Calculated properties

Calculations on the reaction Co(Cp)* + H* → Co* + CpH* on Co(0001) with r2SCAN+rVV10//rev-vdW-DF2 (remark: this method puts whole depositions too far uphill) yield an energy of reaction with all species adsorbed separately of 0.71 eV.
With RPBE//r2SCAN+rVV10, we obtain for the reaction Cl* + H* → HCl(g) (recombinative desorption) at neighbouring atoms of two dimers in one row (Si-Cl and Si-H) on H-passivated Si(001)-2×1, except at the reaction site, with a single C atom in the closest non-bonded top-layer site of the same type (2.36 nm² slab cell) (remark: not checked against measurements) a reaction energy with products at infinite separation of 2.74 eV, an energy change of reaction up to the adsorbed products of 2.84 eV and a desorption energy of the volatile product of -0.10 eV.
Calculations on Ir(CH₂CHCH₂)₂* → Ir(CH₂CHCH₂)* + CH₂CHCH₂* on Ir(111) with rev-vdW-DF2 (remark: this method puts whole depositions too far uphill) yield an energy of reaction with all species adsorbed separately of -0.17 eV.
Calculations on the H-transfer step from adsorbed CHCHCCHCHO to the Ru(0001) surface, CHCHCCHCHO* → CCHCCHCHO* + H* with RPBE//rev-vdW-DF2 (remark: not checked against measurements) yield an energy of reaction with all species adsorbed separately of -0.21 eV.
Calculations on the reaction C10H23OSi* + H* → C10H24OSi at a full inhibitor layer of (dimethylamino)dimethyl(octyl)silane (bound by SiMe2(nOct)(NMe2) + H* → SiC10H23* + C2H7N; 2.7 per nm²) on amorphous Al₂O₃ with 7.2 OH/nm² (lateral cell area: 1.11 nm²) with rev-vdW-DF2//r2SCAN+rVV10 (remark: r2SCAN+rVV10 missed its lab check on layers' densities and losses; one patch of a glass that a learned potential made; the slab has a lower form) yield a reaction energy to the adsorbed products of 0.19 eV, a reaction energy with products at infinite separation of 1.68 eV and a ΔE_des (gaseous product) of 1.50 eV.
Calculations on the reaction O-H* + Hf(NMe2)4 → O-Hf(NMe2)3* + HNMe2 (Hf(NMe2)4 = tetrakis(dimethylamido)hafnium) at a full inhibitor layer of trimethoxy(propyl)silane (bound by Si(nPr)(OMe)3 + H* → SiC5H13O2* + CH4O; 1.8 per nm²) on TiN(111) surface with a full O monolayer at bulk-continuation N sites, one in three O present as O-H (lateral cell area: 1.62 nm²) with rev-vdW-DF2//r2SCAN+rVV10 (remark: not checked against measurements; a surface atom is drawn up, over an unknown barrier; the separated products may be too high) yield a reaction energy between isolated reactants and isolated products of 0.16 eV.
With optB88-vdW//rev-vdW-DF2, we obtain for *CH₃ → *CH₂ + *H on t-WSi₂(112) (tetragonal phase, Si-terminated) (remark: not checked against measurements; the surface itself rearranges) an energy of reaction with all species adsorbed separately of 0.42 eV.
Calculations on the transformation of surface-bound Ta(NH₃)Br₂ into surface-bound Ta(HBr)(NH₂)Br on the nitrogen-terminated (10-11) face of epsilon-TaN with r2SCAN+rVV10//rev-vdW-DF2 (remark: this method puts whole depositions too far uphill) yield an energy of reaction with all species adsorbed separately of 1.35 eV.
With r2SCAN+rVV10//rev-vdW-DF2, we obtain for the reaction Ti(CH3CH(CH2)CH3)Cl3* → TiCl3* + CH3CH(CH2)CH3* on Al-terminated γ-TiAl(110) (remark: this method puts whole depositions too far uphill; the energy of spin polarization is rev-vdW-DF2's; the slab's lower magnetic state isn't used) an energy of reaction with all species adsorbed separately of 0.46 eV.
Calculations on the etch step (*Si)SiH2(OH) + H(g) → *Si• + SiH3(OH)(g) (H• breaking the last Si-Si back bond) on H-terminated Si(111) (one H per surface Si atom) (periodic slab with a lateral area of 1.15 nm²) with HSE06-D3(BJ)//r2SCAN+rVV10 (remark: not checked against measurements) yield a ΔE_rxn with reactants and products at infinite separation of -0.77 eV.
With optB88-vdW//rev-vdW-DF2, we obtain for CCH₂CHC* + O* → CCHCHC* + OH* on Rh(211) (remark: not checked against measurements) an energy of reaction with all species adsorbed separately of -0.39 eV.
With RPBE//r2SCAN+rVV10, we obtain for the reaction O-H* + O-GaEt2* → (O)2GaEt* + C2H6 (later ligand exchange; following O-H* + GaEt3 → O-GaEt2* + C2H6; the grafted Ga is bonded to one O and one OH of the surface) on hydroxylated wz-ZnO(0001) with 5.6 bridging OH per nm² (1.08 nm² slab cell) (remark: not checked against measurements; the polar slab has an unscreened field) a ΔE_rxn (separated products, best site found) of -0.34 eV.
With rev-vdW-DF2, we obtain for the reaction SiI2N(C(CH3)(NCH(CH3)2))(CH(CH3)2)* → iPr-amd* + SiI2* on Co/Si-terminated CoSi(100) (iPr-amd: N,N'-diisopropylacetamidinate) (remark: not checked against measurements) an energy of reaction with all species adsorbed separately of -1.11 eV.
Calculations on the O-transfer step from adsorbed MoO₃ to the Mo(110) surface, MoO₃* → MoO₂* + O* with optB88-vdW//rev-vdW-DF2 (remark: this method puts whole depositions too far uphill) yield an energy of reaction with all species adsorbed separately of -0.78 eV.
Calculations on the reaction O-H* + HfCp2Cl2 → O-Hf(C5H5)Cl2* + CpH (HfCp2Cl2 = dichlorobis(cyclopentadienyl)hafnium) on hydroxylated monoclinic ZrO2(-111), with 4.5 bridging OH per nm² (1.33 nm² cell) with ωB97M-V//r2SCAN+rVV10 (remark: not checked against measurements; other bonds change too) yield a reaction energy between isolated reactants and isolated products of -1.76 eV.
Calculations on the reaction MoO(NH)Cl* → MoO(NH)* + Cl* on Mo/N-terminated β-Mo2N(001) with RPBE//rev-vdW-DF2 (remark: this method puts whole depositions too far uphill) yield an energy of reaction with all species adsorbed separately of -0.36 eV.